Simulation summary

Q: What does mBEEF give for VBaO3 (Pm-3m)?
A: The reflectance at 589 nm is 18.41 %, the refractive index at 589 nm is 2.497, the extinction coefficient at 589 nm is 0.108, the refractive index at 193 nm is 1.853 and the extinction coefficient at 193 nm is 0.996.

Task: estimate the SevenNet-0 (machine-learned potential) result for Ni2PdSi2 (I4/mmm).
Answer: lowest optical phonon at the zone centre (negative if imaginary) 38.26 cm⁻¹

Task: estimate the r²SCAN result for Ni2BeSi (P4/mmm).
Answer: bulk modulus 207 GPa

Task: estimate the r2SCAN+SOC result for Ta4B3P (R-3m) (remark: doubtful: it includes the strain energy of another functional's geometry).
Answer: formation energy -0.70 eV per atom

Task: estimate the r²SCAN result for BeNaKGeCl6 (R3).
Answer: formation energy -1.61 eV per atom

Task: estimate the HSE06 result for Zn5Hg2Se2Te5 (R3m).
Answer: theoretical smallest direct gap 0.442 eV

Q: What does SevenNet-0 (machine-learned potential) give for SrPbCu4O6 (C2/m) (-3% uniaxial strain along [100])?
A: The energy relative to the unstrained cell is 6.642 meV/atom and the uniaxial stress, positive in tension is -5.243 GPa.

Task: estimate the PBEsol result for Sc2InSbO6 (R3) (remark: without LO-TO splitting).
Answer: highest zone-center phonon frequency 646 cm⁻¹

Task: estimate the MS1 result for CoPt2AuGe2 (P-6m2).
Answer: density of states within about 0.2 eV of the Fermi level 0.573 states/eV per atom

Q: What does HSE06 give for TiPbP2O8 (C2/m)?
A: The theoretical smallest direct gap is 4.285 eV.

Task: estimate the LDA result for Mo2HfSe8 (P-3m1) (remark: doubtful: the gap is so narrow that the bands may be inverted).
Answer: hole mass (harmonic mean over directions) 0.457 m_e

Task: estimate the PBEsol+U result for ErZrCo2 (Fm-3m) (remark: doubtful: the run may have ended in a false, metastable or unconverged electronic or spin state).
Answer: net magnetic moment 0.99 μB per atom